monoclinic Sc₂SnS₅ in C2/m, temperature: 300 by r2SCAN -> lattice thermal conductivity along the c axis at 300 K (BTE, r2SCAN) 3.74 W/(m K)
CuZn2AlTe4 in I-4, temperature: 300 by r2SCAN -> lattice thermal conductivity along the c axis at 300 K (BTE, r2SCAN) 10.91 W/(m K)
chalcopyrite ZnSiP2 in I-42d, temperature: 300, grain: 20 by r2SCAN -> lattice thermal conductivity along the c axis at 300 K (BTE, r2SCAN) 27.97 W/(m K)
orthorhombic AlVO₄ (aluminum vanadate) in Cmcm, temperature: 300 by r2SCAN -> lattice thermal conductivity along the c axis at 300 K (BTE, r2SCAN) 19.82 W/(m K)